{"compound": "monoclinic K₄SiO₄", "space_group": "P2₁/c", "method": "r²SCAN+SOC", "SOC-induced valence-band spin splitting [meV]": 0.00, "valence-band spin-splitting coefficient α [eV Å]": 0.00, "spin-splitting energy ΔE (CB) [meV]": 0.00, "spin-splitting parameter α of the conduction band [eV Å]": 0.00}
{"compound": "orthorhombic GaAgSr₃", "space_group": "Cmcm", "method": "r²SCAN+rVV10", "optical absorption per unit volume of a small spherical particle in water between 400 and 700 nm [μm²/μm³]": 39, "optical absorption per unit volume of a small spherical particle in water between 700 and 1350 nm [μm²/μm³]": 7.6}
{"compound": "triclinic MnHgTl₂Br₆", "space_group": "P1̄", "method": "r²SCAN+U+rVV10", "spacing between the uppermost valence band and the next one of like spin [eV]": 0.56}
{"compound": "LiIn2PuBr6", "space_group": "R-3", "method": "r²SCAN+rVV10", "shortest Li–Br bond length [Å]": 2.70, "shortest Pu–Br bond length [Å]": 2.86, "shortest In–Br bond length [Å]": 3.31}